1. strontium copper oxide (SrCu2O3) (Pmmn), under uniaxial strain of -1.5% in the [001] direction, other dimensions fixed: BEEF-vdW D(E) averaged from about 0.4 eV below to about 0.4 eV above E_F 0.327 states/eV per atom, E(ε) − E(0) 1.186 meV/atom, uniaxial tensile stress (negative in compression) -1.488 GPa
2. Nb-V-W-Al compound Nb4V3WAl4 (P2/m): N12 D(E) averaged from about 0.4 eV below to about 0.4 eV above E_F 0.848 states/eV per atom, formation energy referenced to the Imma phases of NbVAl and NbWAl -1.148 meV/atom
3. Cu2CdSnSeSTe2 (Cm): rSCAN D(E) averaged from about 0.4 eV below to about 0.4 eV above E_F 0.107 states/eV per atom
4. Hf2MoPt (P4/mmm): GGA-PBEsol D(E) averaged from about 0.4 eV below to about 0.4 eV above E_F 0.639 states/eV per atom
5. Gd4Pd3PtBi4 (P-43m): TASK D(E) averaged from about 0.4 eV below to about 0.4 eV above E_F 0.038 states/eV per atom, spin polarization around the Fermi energy 6.64 %, largest local spin magnetic moment μ_spin 6.812 μ_B
6. Zr-Fe-Pt compound ZrFePt2 (C2/m): r2SCAN+rVV10 D(E) averaged from about 0.4 eV below to about 0.4 eV above E_F 0.471 states/eV per atom, spin polarization around the Fermi energy -54.50 %, largest local spin magnetic moment μ_spin 2.707 μ_B
7. strontium nickel silver silicide (SrNiAgSi2) (F222): vdW-DF-cx D(E) averaged from about 0.4 eV below to about 0.4 eV above E_F 0.562 states/eV per atom
8. Cd7Se4Te3 (R3m): LDA D(E) averaged from about 0.4 eV below to about 0.4 eV above E_F 0.342 states/eV per atom
9. tungsten aluminum sulfide (WAlS4) (Cmmm): GGA-PBEsol D(E) averaged from about 0.4 eV below to about 0.4 eV above E_F 0.526 states/eV per atom
10. Zr2Pt2S2Te5Se (Cm): MS-PBEl D(E) averaged from about 0.4 eV below to about 0.4 eV above E_F 0.245 states/eV per atom
11. HfTi4S4Se6 (P3m1): LDA D(E) averaged from about 0.4 eV below to about 0.4 eV above E_F 0.381 states/eV per atom
12. Ta-Nb-Ga compound TaNb3Ga4 (Cm): r²SCAN D(E) averaged from about 0.4 eV below to about 0.4 eV above E_F 0.278 states/eV per atom, highest zone-center phonon frequency of the computed cell 304.6 cm^-1, formation energy referenced to the Cmcm phases of NbGa and TaGa -1.452 meV/atom
13. manganese vanadium cobalt silicide (MnVCo6Si4) (C2/m): PBEsol+SOC D(E) averaged from about 0.4 eV below to about 0.4 eV above E_F 0.770 states/eV per atom, largest local spin magnetic moment μ_spin 3.061 μ_B, maximum absolute m_orb over all atomic sites 0.029 μ_B
14. B5Al3P5As3 (P3m1): LDA D(E) averaged from about 0.4 eV below to about 0.4 eV above E_F 0.080 states/eV per atom
15. tantalum selenide (TaSe2) (P-6m2), (0001) in-plane biaxial strain of -3%, no out-of-plane cell relaxation: mBEEF D(E) averaged from about 0.4 eV below to about 0.4 eV above E_F 0.616 states/eV per atom
16. Ca-La-Ir compound Ca2La2Ir (P4/mmm): GGA-PBEsol D(E) averaged from about 0.4 eV below to about 0.4 eV above E_F 0.942 states/eV per atom, highest zone-center phonon frequency of the computed cell 225.6 cm^-1
17. Hf-Nb-Ni-Ga compound HfNb2Ni6Ga3 (Immm): GGA-PBEsol D(E) averaged from about 0.4 eV below to about 0.4 eV above E_F 0.673 states/eV per atom, highest zone-center phonon frequency of the computed cell 230.9 cm^-1
18. Ti-Zn-Cd compound Ti3Zn2Cd (Cmmm): LDA D(E) averaged from about 0.4 eV below to about 0.4 eV above E_F 1.102 states/eV per atom, largest local spin magnetic moment μ_spin 0.000 μ_B
19. Zr2Ti4CuAgN2 (I4/mmm): HSE D(E) averaged from about 0.4 eV below to about 0.4 eV above E_F 0.485 states/eV per atom, G_Hill 105.9 GPa, E_Hill 264.2 GPa, highest zone-center phonon frequency of the computed cell 652.1 cm^-1, Poisson's ratio ν_H in the Hill approximation 0.248, isotropic aggregate V_P 7.025 km s⁻¹
20. Ti-W-Al compound Ti2WAl (P4/mmm): optB88-vdW D(E) averaged from about 0.4 eV below to about 0.4 eV above E_F 0.689 states/eV per atom
21. MgLaAgSi2 (F222): LDA D(E) averaged from about 0.4 eV below to about 0.4 eV above E_F 0.384 states/eV per atom
22. Nb-Ni-Ru compound Nb4NiRu (P2/m): SG4 D(E) averaged from about 0.4 eV below to about 0.4 eV above E_F 1.075 states/eV per atom
23. Zr-In compound Zr4In (I4/m): HSE D(E) averaged from about 0.4 eV below to about 0.4 eV above E_F 0.862 states/eV per atom, highest zone-center phonon frequency of the computed cell 201.0 cm^-1
24. AlTlBiAsTe4 (P2/m): r²SCAN D(E) averaged from about 0.4 eV below to about 0.4 eV above E_F 0.288 states/eV per atom, highest zone-center phonon frequency of the computed cell 146.9 cm^-1